Calculated properties

Compound & Space group & System & Functional & Remark & Result \\
\hline
the reaction OH* → H* + O* on Ru(0001) precovered with 7.9 O per nm² & - & 1.02 nm² cell & RPBE//rev-vdW-DF2 & - & activation energy from the adsorbed reactant 1.35 eV; Ea of the reverse step, with the products adsorbed apart as the reference 1.23 eV; change in apparent activation energy relative to the clean surface, both measured from the gas phase 0.92 eV \\
the aqueous equilibrium [TiO(H2O)5]²⁺ + C2H2O4 ⇌ [TiO(C2H2O4)(H2O)4]²⁺ + H2O & - & ligand, in any protonation state: oxalate & ωB97M-V/SMD//B3LYP-D4 with 12 explicit outer waters & not checked against measurements, and ωB97M-V/SMD's mean absolute error on binding constants is 1.8 log units; a structure keeps a stray imaginary mode & log Keq at 25 °C 2.1; ΔrG° at 25 °C -11.9 kJ/mol \\
gas-phase dissociative electron attachment e⁻ + PhCOOH → C7H5O (SMILES O=[C]c1ccccc1) + OH⁻ & - & parent molecule: benzoic acid & PBE0-D3(BJ)//ωB97X-D3(BJ) & not checked against measurements & thermodynamic threshold (T = 0 K) 3.04 eV \\
HfZrO4 & Pc, #7 & vacant O site, polar orthorhombic phase, Hf and Zr in alternate (001) planes, charge +1, spin 1/2, on the O site with 1 Hf and 2 Zr at a mean 2.11 Å, about C1 symmetry, nucleus: Zr with 6 O at 2.10 to 2.22 Å, with the most spin & PBEsol on HSE06 geometries & the isotropic part is numerically unsure by about 3 MHz; the isotropic part lacks core polarization & isotropic hyperfine parameter a for zirconium-91 -117 MHz \\
isomerization of the cyclic adsorbate cyclo[C(CHC)CCCHCH]* to ring-opened CCHCHC(C)CHC* on Rh(211) & - & - & harmonic transition-state theory on RPBE//rev-vdW-DF2 & - & log10(k1/s⁻¹), forward step, T = 200 °C 8.0; log10(k1/s⁻¹), forward step, T = 300 °C 8.9; log10(k1/s⁻¹), forward step, T = 400 °C 9.5; 300 °C reverse rate constant, log10(k/s⁻¹) 5.5 \\
the aqueous equilibrium [Pd(H2O)4]²⁺ + NH3 ⇌ [Pd(NH3)(H2O)3]²⁺ + H2O & - & - & LC-ωPBE-D3(BJ)/SMD//B3LYP-D4 with no outer waters & the same calculation in ωB97M-V/SMD missed its lab check; the method's mean absolute error on like measurements is 8.8 log units & log10 of the stability constant at 25 °C 15.9 \\
gaseous SnH3Et & - & - & PBE0-D3(BJ) & - & Sn-L bond length (L bound through H) 1.713 angstrom; Sn-L bond length (L bound through C) 2.151 angstrom; partial charge on the central Sn from IAO population analysis 0.68 e; atoms-in-molecules (AIM) charge of the central Sn atom 1.42 e \\
bare copper(111) & - & bis(ethylcyclopentadienyl)ruthenium adsorbed on a full inhibitor layer of butanethiol (bound by BuSH → C4H9S* + ½ H2; 6.1 per nm²), 1.48 nm² cell, gas at 10 Pa & transition-state theory on r²SCAN+rVV10 & not checked against measurements; with estimated vibrations & common logarithm of the fraction of sites occupied by the intact molecule at equilibrium at 250 °C, disregarding reactions -10.9 \\
gas-phase oxidative addition of HCl to NiCl2 to form NiHCl3 & - & - & ωB97M-V//ωB97X-D3(BJ) & this method missed its lab check on transition metals' reaction enthalpies; a species has a lower, rearranged form & ΔHr(T = 298 K) 228.2 kJ/mol; molar Gibbs energy change on reaction at 100 °C and a pressure of 1 bar 269.4 kJ/mol; molar Gibbs energy change on reaction at 200 °C and a pressure of 1 bar 280.3 kJ/mol; molar Gibbs energy change on reaction at 300 °C and a pressure of 1 bar 291.2 kJ/mol; molar Gibbs energy change on reaction at 400 °C and a pressure of 1 bar 301.9 kJ/mol \\
rutile TiO2 & P42/mnm, #136 & substitutional Ta impurity at the Ti site & DD-RSH-CAM & this method missed its lab check on levels & emission bandwidth at 300 K for hole capture by a center of charge 0 0.69 eV \\
Al(CH3CH(CH2)CH3)2(CH3) adsorbed on Al-terminated γ-TiAl(110) & - & - & optB88-vdW//rev-vdW-DF2 & the same calculation in rev-vdW-DF2 missed its lab check & ΔE_ads (negative for stable adsorption) -1.23 eV; formation energy referenced to solid Al and gas-phase CH4 and H2 4.44 eV \\
hydroxylated α-Al2O3(0001) surface with 15.3 bridging OH groups per nm² & - & surface O atom (bonded to H and Al, and to P of the adsorbate; donating 2 H bonds to O; 0.5 Å above the adsorbate-free surface's top heavy atom) beside intact adsorbed PF5, coverage 0.73 per nm² & r²SCAN ΔSCF on r²SCAN+rVV10 geometries & its lab check passed, but had no case like this; at best metastable, as a reacted form is lower; a bond of the surface opens & EB(O 1s) (adsorbate-free surface E_vac = 0, calibrated to one experimental line) 536.99 eV; O 1s CLS relative to the substrate component 2.75 eV; initial-state contribution to the O 1s core-level shift relative to the substrate peak 2.19 eV; screening component of the substrate-referenced oxygen 1s binding-energy shift 0.56 eV \\
Si–O bond scission in aqueous SiF3-OSi(OH)3, a molecular model of SiO2, by H2O with the aid of H3PO4 & - & 3 further explicit waters, etchant at 1 mol/L, associative path & ωB97M-V/C-PCM//B3LYP-D4 & this method missed its lab check & largest free energy barrier at 25 °C measured from the reactants or any preceding minimum 48.9 kJ/mol; log10 k (Eyring, per bond, k in s⁻¹, 25 °C, 1 M etchant) 4.2 \\
free pair of neutral lutetium and hafnium atoms & - & lowest electronic state found, positive if the Hf end is positive & scalar-relativistic r²SCAN & - & net electric dipole at a pair distance of 0.4 Å -0.21 D; net electric dipole at a pair distance of 0.45 Å -0.49 D; net electric dipole at a pair distance of 0.5 Å 0.33 D; net electric dipole at a pair distance of 0.6 Å 0.09 D; net electric dipole at a pair distance of 0.7 Å -0.25 D; net electric dipole at a pair distance of 0.8 Å 0.05 D \\
gas-phase DI channel e⁻ + CrOBr → 2e⁻ + CrBr⁺ + O & - & - & B2GP-PLYP-D3(BJ)//ωB97X-D3(BJ) & not checked against measurements; spin-contaminated & thermodynamic threshold (T = 0 K) 12.68 eV \\
SnF4(001) & - & reaction Sn(CH3)2* + 2 F* → Sn vacancy + SnF2(CH3)2(g) at a top Sn atom (originally bonded to 6 F), 1.65 nm² cell & RPBE//r²SCAN+rVV10 & not checked against measurements; a state may be metastable & energy change on desorption of the etch product -0.02 eV \\